| formula | space group | case | functional | remark | result | observed |
|---|---|---|---|---|---|---|
| 3C-BaRuO<sub>3</sub> | - | - | DFT-r2SCAN | - | spin polarization near the Fermi level -52.22 % | - |
| LaAgV₂O₆ | P4/mmm | pressure: 8 GPa | DFT-PBEsol | doubtful | spin polarization near the Fermi level 9.89 % | - |
| Li<sub>4</sub>Fe<sub>3</sub>CoSe<sub>8</sub> | #166 | - | DFT-PBEsol | - | spin polarization near the Fermi level -64.09 %; max. atomic spin moment m<sub>s</sub> 0.991 μB | - |
| Ti<sub>2</sub>RuFeO<sub>6</sub> | #146 | - | DFT-PBE | - | spin polarization near the Fermi level -97.36 %; max. atomic spin moment m<sub>s</sub> 3.509 μB | - |
| Sr<sub>2</sub>ScReO<sub>6</sub> | #225 | - | PW91 | doubtful | spin polarization near the Fermi level 28.08 %; max. atomic spin moment m<sub>s</sub> 0.406 μB | - |
| Pr2CuO4 | I4/mmm | -2% uniaxial strain along [100] | DFT-PBEsol | - | spin polarization near the Fermi level 96.01 %; max. atomic spin moment m<sub>s</sub> 1.688 μB; σ (uniaxial, tension positive) -4.051 GPa | unstrained Pr2CuO4 (I4/mmm): ordered moment = 0.4 μB (for Cu, neutron scattering) |
| MoCoSi | F-43m | - | DFT-PBEsol | doubtful | spin polarization near the Fermi level 35.28 % | - |
| TiFePb | #189 | at 2 gigapascals | PW91 | - | spin polarization near the Fermi level -36.97 % | - |
| TiYAl<sub>2</sub>O<sub>6</sub> | #164 | shear strain of +6.75% between the [1-100] and [0001] directions | DFT (LDA) | - | spin polarization near the Fermi level 99.79 %; max. atomic spin moment m<sub>s</sub> 0.701 μB | - |
| Y<sub>2</sub>MnTiO<sub>6</sub> | #123 | - | DFT-PBEsol | doubtful | spin polarization near the Fermi level -32.20 %; max. atomic spin moment m<sub>s</sub> 2.943 μB | - |
| BaSr<sub>2</sub>Ru<sub>3</sub>O<sub>9</sub> | #123 | ε<sub>biax</sub> = +0.5% in the (100) plane | DFT-PBEsol | - | spin polarization near the Fermi level 0.24 %; average in-plane stress (tensile positive) 1.881 GPa | - |
| CrZr<sub>3</sub>N<sub>4</sub> | #166 | - | DFT-PBE | - | spin polarization near the Fermi level -20.37 %; max. atomic spin moment m<sub>s</sub> 2.136 μB | - |
| TiTaNbCo<sub>9</sub> | #38 | uniaxial strain ε = -2% along [100] | DFT-PBE | doubtful | spin polarization near the Fermi level -46.94 % | - |
| VPBr | - | sheet, +2% biaxial strain in its plane | DFT-r2SCAN | doubtful | spin polarization near the Fermi level -40.18 % | - |
| MnTe | Fm-3m | - | revTPSS | not the ground state | spin polarization near the Fermi level -3.61 %; max. atomic spin moment m<sub>s</sub> 4.198 μB | MnTe (NiAs type, P63/mmc): ordered moment = 5 μB (for Mn) |
| Sc<sub>2</sub>MoN<sub>2</sub>O<sub>2</sub> | #187 | at the lattice parameters of Y<sub>2</sub>MoN<sub>2</sub>O<sub>2</sub> | DFT-PBEsol | doubtful | spin polarization near the Fermi level -15.15 %; max. atomic spin moment m<sub>s</sub> 0.675 μB | - |
| Sc<sub>2</sub>MnS<sub>4</sub>Cl<sub>2</sub> | #139 | shear strain of +0.75% between the [110] and [001] directions | DFT-PBE | doubtful: the average over energy may be far from the value at the Fermi level itself, and can even change the other way | spin polarization near the Fermi level 93.81 % | - |
| Hf<sub>2</sub>NbTiO<sub>8</sub> | #111 | ε<sub>biax</sub> = -0.75% in the (001) plane | DFT-PBEsol | doubtful | spin polarization near the Fermi level 53.89 % | - |
| corundum V<sub>2</sub>O<sub>3</sub> | - | uniaxial strain ∥ [0001]: +2.4%, transverse dimensions constant | DFT-PBEsol | doubtful | spin polarization near the Fermi level 5.51 % | - |
| MoZrTaS₆ | - | sheet, fixed MoZrTaSe₆ cell | DFT-PBE | doubtful | spin polarization near the Fermi level 13.00 % | - |
| Sr<sub>2</sub>ZrRuO<sub>6</sub> | #123 | at 2 gigapascals | DFT-PBE | - | spin polarization near the Fermi level -49.79 % | - |
| TiCo | Pm-3m | - | TPSS | not the ground state; doubtful | spin polarization near the Fermi level 64.05 % | - |
| cubic CaVO3 | Pm-3m | - | DFT-PBEsol | doubtful | spin polarization near the Fermi level 9.77 %; max. atomic spin moment m<sub>s</sub> 0.170 μB | - |
| post-perovskite CaIrO<sub>3</sub> | - | - | DFT-PBE | - | spin polarization near the Fermi level -9.44 % | - |
| MnAgAl4 | I4/mmm | - | optB88-vdW | doubtful | spin polarization near the Fermi level 44.37 % | - |
| V<sub>3</sub>Ga | #223 | at the lattice parameters of Nb<sub>3</sub>Ga | DFT-PBE | doubtful | spin polarization near the Fermi level -41.19 %; max. atomic spin moment m<sub>s</sub> 0.535 μB | - |
| RuCo | #166 | - | DFT-PBEsol | not the ground state; doubtful | spin polarization near the Fermi level 3.47 %; max. atomic spin moment m<sub>s</sub> 0.618 μB | - |
| Cu<sub>2</sub>CdSnO<sub>4</sub> | #164 | ε<sub>biax</sub> = +1.5% in the (0001) plane | DFT-PBEsol | - | spin polarization near the Fermi level -37.14 %; max. atomic spin moment m<sub>s</sub> 0.178 μB; strain energy per atom 2.085 meV/atom; average in-plane stress (tensile positive) 1.722 GPa | - |
| Fe2CoMn | P4/mmm | - | DFT-PBEsol | doubtful | spin polarization near the Fermi level -2.78 % | - |
| HfVN2 | P4/mmm | - | DFT-r2SCAN | doubtful | spin polarization near the Fermi level 46.05 %; max. atomic spin moment m<sub>s</sub> 1.888 μB | - |
| LiFe<sub>6</sub>SnGe<sub>3</sub> | #160 | ε<sub>biax</sub> = -0.8% in the (0001) plane | DFT-PBEsol | doubtful | spin polarization near the Fermi level -51.30 % | - |
| perovskite SrVO<sub>3</sub> | - | ε<sub>biax</sub> = -1.5% in the (110) plane | DFT (LDA) | doubtful | spin polarization near the Fermi level 6.64 %; max. atomic spin moment m<sub>s</sub> 0.181 μB | - |